Simulation summary

[DFT-r2SCAN] YSc2Hf (C2/m, monoclinic): mean Bader effective charge Q_B of Y = 0.29 e, mean Bader effective charge Q_B of Sc = 0.88 e, mean Bader effective charge Q_B of Hf = -2.06 e
[r²SCAN+U] Ag2MnF6 (C2/m, monoclinic): effective valence band density of states (300 K) = 2.1e+20 per cm³, E(VB) − E(VB−1) in the spin channel of the valence-band maximum = 0.11 eV, energy offset to the valence-band maximum of the other spin channel = 0.11 eV
[r²SCAN+rVV10] Y6SnAs2Se3 (C2/m, monoclinic): Fermi-level DOS projected onto Y 4d orbitals (per eV per Y atom) = 0.47, Fermi-level DOS projected onto Sn 5s orbitals (per eV per Sn atom) = 0.003, Fermi-level DOS projected onto Sn 5p orbitals (per eV per Sn atom) = 0.21, Fermi-level DOS projected onto As 4s orbitals (per eV per As atom) = 0.003, Fermi-level DOS projected onto As 4p orbitals (per eV per As atom) = 0.064, Fermi-level DOS projected onto Se 4p orbitals (per eV per Se atom) = 0.065
[DFT-r2SCAN] La2PtAg (P4/mmm, tetragonal): volume = 26 Å^3/atom
[DFT-r2SCAN] CsZn2(BO3)Cl2 (R32): O-site V_zz = -6.22 ×10²¹ V/m², η_Q(O) = 0.95, O quadrupolar coupling magnitude = 3.85 MHz, highest-frequency O NQR line = 1.03 MHz, Cl-site V_zz = 9.88 ×10²¹ V/m², η_Q(Cl) = 0.00
[DFT-r2SCAN] Ni2BeSi2 (P-3m1): unscreened intraband plasma energy = 5.31 eV, smallest principal Drude plasma energy ħω_p = 5.23 eV, first (lowest) plasmon energy = 20.29 eV, solar energy absorption of an opaque layer = 50 %, daylight transmission at 10 nm thickness = 34 %, width of the photon-energy range with hyperbolic dispersion = 0.00 eV
[r²SCAN+rVV10] Rb3SmDy2S6 (C2/m, monoclinic): formation energy = -2.2 eV/atom
[r²SCAN+U] Sr2CoFeO6 (Cmmm, orthorhombic): L* (CIELAB colour) = 65, a* value = 6, b* value = -4, chroma in the CIE L*a*b* colour space = 7
[DFT-r2SCAN] PrNi12B6 (Cmc21): average Bader volume of Pr = 18.6 Å3, average Bader volume of Ni = 10.5 Å3, average Bader volume of B = 7.8 Å3
[r²SCAN+rVV10] Rb3Ce2ThSe6 (C2/m, monoclinic): volume = 33 Å^3/atom
[DFT-r2SCAN] RbAlTi3O8 (Cm, monoclinic): energy offset between the first and second valence bands = 0.16 eV
[DFT-r2SCAN] Zn15Ga (P-6m2, hexagonal): maximum ρλ over the transport axes = 12.7 ×10⁻¹⁶ Ω m²